Calculated properties

compound; symmetry; case; functional; remark; result
wurtzite GaN; P63mc; Te substituting for Ga, 1 in 18; optB86b-vdW; -; "total magnetic moment per cell 0.924 μ_B; highest spin magnetic moment among all atomic sites 0.222 μ_B"
LaCu2O4; I41/a; Cd substituting for Cu, 1 in 8; DFT-HSE06; -; total magnetic moment per cell 3 μ_B
Ge2 Mg1 O7 Zr1; C2; neutral native O interstitial, 33-atom host supercell; DFT (LDA); -; "total magnetic moment per cell 2 μ_B; highest spin magnetic moment among all atomic sites 1.331 μ_B"
Co1 Mn1 Ni6; C2/m; neutral O interstitial defect, 32-atom host supercell; DFT-HSE06; doubtful: the cells may be in different spin or electronic states, so their differences needn't come from the stated change; total magnetic moment per cell 42.85 μ_B
Ca1 Cl6 Rb1 V1; P312; neutral native Ca interstitial, 27-atom host supercell; LDA+U; -; "total magnetic moment per cell 8 μ_B; highest spin magnetic moment among all atomic sites 2.446 μ_B"
Cd2 Mn3 O8; C2/m; S substituting for O (site 1 of 3), 1 in every 16 substituted; DFT-r2SCAN; not the ground state; "total magnetic moment per cell 18 μ_B; highest spin magnetic moment among all atomic sites 2.729 μ_B"
Hf3Ti2VN6; P3m1; Ru substituting for V, 1 in 4; DFT-HSE06; -; "total magnetic moment per cell 2.357 μ_B; highest spin magnetic moment among all atomic sites 1.230 μ_B"
Ca2NiWO6; P21/c; S substituting for O (site 3 of 3), 1 in 24; LDA+U; -; "total magnetic moment per cell 8.001 μ_B; highest spin magnetic moment among all atomic sites 1.737 μ_B"
In2Al3P3Sb2; R3m; Mg substituting for In (next to 1 P and 3 Sb), 1 in 8; DFT-PBEsol; doubtful: the moment doesn't fit the electron count, so bands are partly filled on this k-mesh; "total magnetic moment per cell 0.555 μ_B; highest spin magnetic moment among all atomic sites 0.062 μ_B"
Ba3 Mo1 O9 Y2; P-3m1; neutral O vacancy (6-fold site), 30-atom host supercell; DFT-PBEsol; -; "total magnetic moment per cell 2 μ_B; highest spin magnetic moment among all atomic sites 0.386 μ_B"
Al5 In1 P3 Sb3; P3m1; neutral P vacancy (site 1 of 3), 48-atom host supercell; SCAN; doubtful; "total magnetic moment per cell 0.322 μ_B; highest spin magnetic moment among all atomic sites 0.017 μ_B"
Bi2 La1 Li2 Na1; C2/m; neutral Bi vacancy, 24-atom host supercell; BLYP; doubtful: the moment doesn't fit the electron count, so bands are partly filled on this k-mesh; "total magnetic moment per cell 0.668 μ_B; highest spin magnetic moment among all atomic sites 0.068 μ_B"